| crystal | symmetry | system | functional | remark | result |
|---|---|---|---|---|---|
| A-type lanthanum oxide | - | O interstitial, N↑ − N↓ equivalent to 0 μB at q = 0 and 1 μB at q = -1, higher-lying local minimum at q = -1 | DFT-r2SCAN | one charge is never the lowest (negative U); depends on the cell's size; the host also self-traps holes; such energies were too low in their lab check | vertical emission energy if radiative (hole capture at charge -1) 3.30 eV |
| hydroxylated α-Al2O3(0001), with 15.3 bridging OH per nm² | - | reaction O-H* + B(OiPr)3 → O-B(OiPr)2* + iPrOH (first ligand exchange), 1.37 nm² cell | transition-state theory on HSE06-D3(BJ)//r2SCAN+rVV10 | r2SCAN+rVV10 missed its lab check on barriers; a higher saddle may lie on the way; a lower path may exist | log10 of the rate constant of crossing the barrier in s⁻¹ (from the adsorbed state, 100 °C) -4.5; log10 of the rate constant of crossing the barrier in s⁻¹ (from the adsorbed state, 200 °C) -0.8; log10 of the rate constant of crossing the barrier in s⁻¹ (from the adsorbed state, 300 °C) 1.6; log10 of the rate constant of crossing the barrier in s⁻¹ (from the adsorbed state, 400 °C) 3.3 |
| zircon-type ZrSiO4 | - | N incorporated on the O sublattice, N↑ − N↓ equivalent to 0 μB at q = +5 and 1 μB at q = +4, higher-lying local minimum at q = +4 | DFT-HSE06 | it has rearranged away from the named sites; the same atoms are lower as another defect; a lower electronic state was found; an unsure charge correction; such values missed their lab check | relaxation energy (charge +5, from the geometry of charge +4) 3.55 eV; relaxation energy (charge +4, from the geometry of charge +5) 0.48 eV |
| monoclinic hafnium oxide | P21/c | Nb incorporated on the Hf sublattice next to C incorporated on the O sublattice, charge -2, spin 1/2, on the O site with 4 Hf at a mean 2.20 Å, about C1 symmetry, nucleus: O with 2 Hf at 2.03 to 2.09 Å and 1 Nb at 2.10 Å, 2.1 Å from the atom with the most spin | r2SCAN on HSE06 geometries | the sign means little, as η is near 1 | quadrupole coupling eQVzz/h of ¹⁷O -1.37 MHz |